vdW-DF3-opt1 predicts that TaNbSi (space group No. 69) has a density of states within about 0.2 eV of the Fermi level of 0.639 states/eV per atom.

SevenNet-0 (machine-learned potential) predicts that Li2Mg (space group No. 63) has a volume of 20.3 Å³/atom.

WC gives L12 NbAl3 a density of states within about 0.2 eV of the Fermi level of 0.552 states/eV per atom and a mean Fermi velocity of 5.300 10⁵ m/s.

PET-OMAD-S (machine-learned potential) gives ordered Hg0.75Zn0.25Se0.25Te0.75 (space group No. 25) a shear modulus (Hill average) of 14.13 GPa, a Young's modulus (Hill average) of 38.33 GPa, a Poisson's ratio (Hill average) of 0.356, a longitudinal speed of sound in a polycrystal of 2.910 km/s, a transverse speed of sound in a polycrystal of 1.376 km/s and an elastic Debye temperature of 146.1 K.

PET-OMat-S (machine-learned potential) gives AuPd2Sn (space group No. 123) a shear modulus (Hill average) of 29.43 GPa, a Young's modulus (Hill average) of 82.27 GPa, an elastic constant C11 of 162.5 GPa, an elastic constant C12 of 109.6 GPa, an elastic constant C13 of 126.8 GPa and an elastic constant C33 of 157.8 GPa.

DD-r²SCANH predicts that alpha-SrSiO3 (space group C2/c) (+1.2% biaxial strain in the (001) plane) has a computed band gap of 8.54 eV.

DFT-PBEsol gives Nb2PtCu (space group No. 139) a lowest optical phonon at the zone centre (negative if imaginary) of 126.4 cm⁻¹, a resistivity from phonons at 300 K (in the basal plane) of 11.69 μΩ cm, a resistivity from phonons at 300 K (along c) of 16.58 μΩ cm, an electron-phonon coupling constant λ of 0.482 and an electrons' mean free path at 300 K of 6.534 nm.

DFT (r2SCAN) predicts that Y2GeO5 (space group No. 36) ((001) in-plane biaxial strain of -1%) has a longest distance from Y to its first shell of neighbours of 2.480 Å and a strain normal to the (001) plane of 0.524 %.

DFT-PBEsol gives Ga2TeSe (space group P4mm) a volume of 22.8 Å³/atom.

DFT (r2SCAN) predicts that gamma''-NbNi3 (space group I4/mmm) (+1% uniaxial strain along [110]) has a lattice constant a of 3.621 Å, a lattice constant c of 7.382 Å, a density of 9.228 g/cm³, a mean distance to the nearest neighbour of 2.546 Å, a shortest distance from Ni to its first shell of neighbours of 2.546 Å and a longest distance from Ni to its first shell of neighbours of 2.585 Å. In the lab, unstrained NbNi3 (γ'' (body-centred tetragonal), I4/mmm) shows a = 3.624, c = 7.406 Å.

PET-OMat-S (machine-learned potential) predicts that Fe2CrCSn (space group No. 123) has a lowest optical phonon at the zone centre (negative if imaginary) of 109.4 cm⁻¹.

PET-OMAD-S+D3(BJ) (machine-learned potential) predicts that HgCd3STe3 (space group R3m) (remark: without LO-TO splitting) has a highest zone-center phonon frequency of 273 cm-1.